Crystal	Space group	System	Method	Remark	Result
CrB-type nickel monoboride	-	P replacing B (P_B), 1 in 12	PBEsol	-	mean density of states in a window of roughly ±0.4 eV centred on E_F 0.372 states/eV per atom
ordered In0.5Al0.5Sb(11-20) surface	R3m, No. 160	11.2 Å film	r2SCAN	-	average distance from each atom to its closest neighbor 2.705 Å; vertical distance between the film's topmost and bottommost nuclei 9.800 Å; shortest interatomic contact 2.655 Å
Ti3Ni3GeSi2(10-10) surface	P-62m, No. 189	21.0 Å film	HSEsol	doubtful: it includes the strain energy of another functional's geometry	surface formation energy 3.02 J/m2
Y2CoNiB2N2	P-4m2, No. 115	neutral Co antisite on the Ni site (Co_Ni), 32-atom cell, from the pure elements	HSE06	doubtful: it includes the strain energy of another functional's geometry	formation energy 0.33 eV
PdIn2 intermetallic	Fddd, No. 70	(100) surface plane, 8.2 Å film	HSE06	-	mean density of states in a window of roughly ±0.2 eV centred on E_F 0.319 states/eV per atom
strontium tin sulfide SrSnS2	P2_1/m, No. 11	(010) surface plane, 10.4 Å film	HSE12s	doubtful: it includes the strain energy of another functional's geometry	surface formation energy 0.59 J/m2
Mg5Ni intermetallic	P-62m, No. 189	Sn replacing Mg (Sn_Mg) (next to 10 Mg and 2 Ni), 1 in 30	LDA	doubtful: it includes the strain energy of another functional's geometry	substitution energy -0.70 eV
ordered BaPd3Ga0.5Al0.5	R-3, No. 148	-	PET-OMat-S (machine-learned potential)	-	min. optical phonon freq. at Γ (imag. as negative) 32.77 cm^-1